DFT results

Ga2TeS2 [I41md], temperature: 300, mass of: Te, mass: 32.1 | Boltzmann equation in r²SCAN, with Te's mass set to 32.1 | off-diagonal share of the phonon thermal conductivity at 300 K from r2SCAN Boltzmann transport with one atomic species assigned a different mass 2.00 % | four-phonon contribution to the total scattering rate of heat-carrying phonons at 300 K with one element's mass modified (BTE, r2SCAN) 9.0 % | mean free path Λ50 at which the normalized cumulative κ_lat reaches 0.5 (r²SCAN BTE, one element's mass modified, T = 300 K) 86.5 nm | lattice thermal conductivity along the a axis at 300 K from the Boltzmann transport equation in r2SCAN with the atomic mass of one element changed 6.36 W/m·K | κL along b at 300 K (r2SCAN, phonon BTE, modified mass for one element) 6.36 W/m·K | r²SCAN Boltzmann transport lattice thermal conductivity κ_lat along c at 300 K with an artificial mass for one element 5.86 W/m·K
cubic AuIrTi6 [Pm-3] | DFT-r2SCAN | mass per unit volume 8.72 g/cm³ | energy relative to the most stable decomposition products 3 meV/atom | cohesive energy of the solid 5.33 eV atom⁻¹ | electronic DOS g(EF) 0.73 per eV per atom
hexagonal TiHf2N [P63/mmc], (20-23) surface plane | DFT-r2SCAN | surface energy σ 2.12 J/m2
trigonal Mg2CaSb2 [P-3m1] | full matrix elements in PBEsol, on HSE06's bands | μh from full matrix elements 210 cm²/(V s)
TiP-type hafnium phosphide [P63/mmc] | DFT-r2SCAN | V/N 18.0 Å3/atom
hexagonal Y3GeN2 [P63/mmc] | r²SCAN+D4 | mass per unit volume 5.81 g/cm³ | energy relative to the most stable decomposition products 105 meV/atom | electronic DOS g(EF) 0.17 per eV per atom
rhombohedral BiAlCdTe [R3m] | DFT-HSE06 | aa component of the lattice thermal conductivity tensor at 300 K (phonon Boltzmann equation, DFT-HSE06) 7.61 W/m·K | lattice thermal conductivity along the b axis at 300 K from the Boltzmann transport equation with HSE06 7.61 W/m·K | κL,c (300 K, BTE, HSE06) 6.63 W/m·K | thermal-conductivity-weighted median phonon mean free path at 300 K from HSE06 BTE calculations 104.1 nm | mean phonon thermal conductivity κph at 300 K for isotopically pure material (Boltzmann transport, HSE06) 7.37 W/m·K | four-phonon scattering rate normalized to the total rate for heat-carrying phonons at 300 K (BTE at the HSE06 level) 21.0 %
cubic PdAsSe [P213] | Meep, on r²SCAN | wire-grid polarizer extinction ratio at 248 nm 22.5 dB | wire-grid polarizer transmittance at 248 nm 44 %
tetragonal Ga4RuY2Ge2 [I4/mmm] | DFT-r2SCAN | electrical resistivity at 300 K 44.4 uOhm cm
rhombohedral Sb10Se3 [R-3m] | r²SCAN+D4 | theoretical band gap 0.00 eV
hexagonal Hg2La [P6/mmm] | DFT-r2SCAN | mass per unit volume 11.28 g/cm³ | energy relative to the most stable decomposition products -20 meV/atom | electronic DOS g(EF) 0.69 per eV per atom
zinc-blende ZnPo | DFT-HSE06 | theoretical Eg (direct) 0.54 eV | theoretical Eg^SOC 0.00 eV
monoclinic CrLiSi2O6 [C2/c], (100) surface plane | r²SCAN+U | surface energy σ 1.36 J/m2
tetragonal MgK2GeTe4 [I-42m] | r²SCAN+rVV10 with independent particles and G0W0's gap, where absorption reaches 1 per μm (remark: by direct transitions alone, 0.79 eV above the indirect gap) | photon energy at which the absorption coefficient reaches 1 μm⁻¹ 2.66 eV
MnGaGe [P4/nmm] | DFT-r2SCAN | modulus of rigidity (G) 43 GPa | modulus of elasticity 108 GPa
Cu2HgSiTe3Se [Cm] | DFT-r2SCAN | κL along a at 300 K (BTE, r2SCAN) 1.74 W/m·K | b-axis κl at T = 300 K obtained by solving the BTE with the r²SCAN functional 1.75 W/m·K | r2SCAN BTE lattice thermal conductivity along c at 300 K 1.52 W/m·K | thermal-conductivity-weighted median phonon mean free path at 300 K from r2SCAN BTE calculations 70.7 nm | mean κ_lat at 300 K with no phonon–isotope scattering (r2SCAN phonon BTE) 1.66 W/m·K | fractional four-phonon contribution to the inverse lifetime of heat-carrying phonons at 300 K from Boltzmann transport theory at the r2SCAN level 20.3 %